## Fr<sub>2</sub>TlScCl<sub>6</sub> (Fm-3m)
r2SCAN+SOC results
mean electron effective mass: 1.41 m_e

## SnSi5C6 (C222)
DFT-LDA results
mean electron effective mass: 0.32 m_e

## Sc<sub>5</sub>BN<sub>6</sub> (P2/m)
r²SCAN results
mean electron effective mass: 0.24 m_e

## Cd2HgZn3Te6 (P3m1)
HSE results
mean electron effective mass: 0.09 m_e

## Sr<sub>3</sub>Al<sub>2</sub>O<sub>6</sub> (tristrontium aluminate) (I4/mmm)
r²SCAN results
mean electron effective mass: 0.61 m_e

## KAuTe<sub>2</sub> (P4/mbm)
TASK results
mean electron effective mass: 0.65 m_e

## ZrTiO<sub>4</sub>Br<sub>4</sub> (C2)
HSE06+D3(BJ) results
remark: doubtful
mean electron effective mass: 4.38 m_e

## Mg<sub>6</sub>SeS<sub>5</sub> (P-62m)
DFT-LDA results
mean electron effective mass: 0.40 m_e

## ordered Zn$_{0.5}$Cd$_{0.5}$S$_{0.25}$Se$_{0.25}$Te$_{0.5}$ (Fmm2)
PBEsol+D3(BJ)+U results
mean electron effective mass: 0.10 m_e

## CaPbCl<sub>2</sub>I<sub>2</sub> (P-1)
rVV10 results
mean electron effective mass: 0.66 m_e

## BaH<sub>4</sub>O<sub>2</sub>BrCl (Cm)
GGA-PBEsol results
mean electron effective mass: 0.50 m_e

## Rb<sub>2</sub>Ra<sub>2</sub>SO<sub>2</sub> (C2/m)
r2SCAN+D4 results
mean electron effective mass: 0.40 m_e

## Cs<sub>2</sub>Pt<sub>3</sub>Te<sub>4</sub> (Fmmm)
GGA-PBEsol results
mean electron effective mass: 0.61 m_e

## SrSc<sub>2</sub>S<sub>4</sub> (I422)
rev-vdW-DF2 results
mean electron effective mass: 0.84 m_e

## SnZn<sub>4</sub>SSe<sub>4</sub> (R3m)
HSE12s results
mean electron effective mass: 0.82 m_e

## Al3Ga5Si4O20 (P1)
GGA-PBEsol results
remark: doubtful: the cell isn't fully relaxed
mean electron effective mass: 0.39 m_e

## CuAgGa<sub>2</sub>S<sub>2</sub>Se<sub>2</sub> (P1)
HLE17 results
mean electron effective mass: 0.18 m_e

## In<sub>2</sub>Al<sub>2</sub>GaP<sub>4</sub>As (Imm2)
r2SCAN+D3(BJ) results
remark: doubtful
mean electron effective mass: 0.38 m_e

## Li<sub>2</sub>TiTeO<sub>6</sub> (R3)
SCAN+rVV10 results
remark: doubtful
mean electron effective mass: 1.21 m_e

## PbCd<sub>5</sub>Te<sub>3</sub>S<sub>3</sub> (P1)
r²SCAN results
mean electron effective mass: 0.20 m_e

## Mg<sub>4</sub>ZnSe<sub>5</sub> (I-4m2)
mBJ results
mean electron effective mass: 0.26 m_e

## Hf2TiSnC4 (P3m1)
r²SCAN results
mean electron effective mass: 0.57 m_e

## Li<sub>2</sub>BeSiSe<sub>4</sub> (I-4)
r²SCAN results
mean electron effective mass: 0.41 m_e

## Cs2TiIBr4Cl (I4mm)
GGA-PBEsol results
remark: doubtful
mean electron effective mass: 2.02 m_e